DFT results

Formula; Space group; Case; Method; Result
ScMg2Pt; Cmcm, no. 63; -; r²SCAN; bulk elastic modulus 80 GPa
ZrMnGe; Pnma, no. 62; -; r²SCAN; "largest atom-resolved magnetic moment 3.46 μ_B; magnetization 0.00 T; magnitude of the spin polarization at the Fermi level 0.00 %; ferromagnetic stabilization energy relative to the lowest competing magnetic order -47 meV per magnetic atom"
Ca5Ta4O15; P-3c1, no. 165; (0001) surface; r²SCAN; VBM depth below vacuum 5.7 eV
Fe4Al3Si; P4/mmm, no. 123; (104) surface; r²SCAN; "r²SCAN ΔE_ads(H) -0.43 eV; r²SCAN ΔE_ads(S) -1.77 eV; r²SCAN adsorption energy difference ΔE_H* − ΔE_S* 1.34 eV"
Cu8Ga7NbO16; P1, no. 1; -; HSE; calculated E_g^dir 2.00 eV
YSc2Mg2; Cmcm, no. 63; (100) surface; r²SCAN; surface energy γ 1.1 J/m²
KMnPO4·H2O; Pmn21; -; r²SCAN+U+rVV10; formation energy per atom -2.1 eV atom⁻¹
TlBF4; Pnma, no. 62; -; G0W0@r²SCAN (with r²SCAN's spin-orbit coupling added); "calculated minimum direct band gap (G0W0+SOC) 9.14 eV; calculated minimum direct gap minus fundamental gap from G0W0 with spin-orbit coupling 0.09 eV"
ordered Mg0.125Zn0.875SiSb0.5As1.5; P1, no. 1; -; r²SCANh; "calculated fundamental gap including spin–orbit effects 1.41 eV; calculated density 4.72 g/cm3; energy relative to competing phases 43 meV atom⁻¹"
CoMn(PO4)2; P21/m; -; r²SCAN+U; "largest atom-resolved magnetic moment 3.27 μ_B; magnetization 0.00 T"
TcCo5Al2; I4/mmm, no. 139; -; r²SCAN; magnetic moment 1.0 Bohr magnetons per atom
PtIn; C2/m; interstitial H; r²SCAN; "H binding energy (one added atom) -0.50 eV; relaxation volume of one H interstitial 2.7 Å³; difference in total cell magnetic moment (with minus without one interstitial H atom) 0.00 μ_B"
CuGa11Se30; P1; -; HSE; calculated band gap 0.7 eV
HgGa4As4Se; Cm, no. 8; (510) surface; r²SCAN+rVV10; "IE (semilocal DFT) 5.20 eV; CBM depth below vacuum (semi-local functional) 4.41 eV"
YAl7N8; Cm; (010) surface; r²SCAN; surface energy γ 2.1 J/m²
TaRu3; P6_3/mmc, no. 194; (20-21) surface; r²SCAN; electron work function 4.7 eV